Calculated properties

Task: estimate the r²SCAN+rVV10 result for a single Co adatom on Mo(110) with Bi in a quarter of its top layer (remark: not checked against measurements; a lower site may have been missed; the adatom is metastable, as it's lower once it enters or rearranges the surface; functionals disagree on its spin; the added element's arrangement is assumed).
Answer: adatom migration barrier for hopping in the most favourable direction 0.934 eV

Task: estimate the RPBE result for an isolated Hf adatom on Al(100) (remark: the same calculation in r2SCAN+rVV10 missed its lab check on barriers).
Answer: adatom migration barrier for hopping in the most favourable direction 0.715 eV and activation barrier for atomic exchange between the adatom and the surface layer 0.146 eV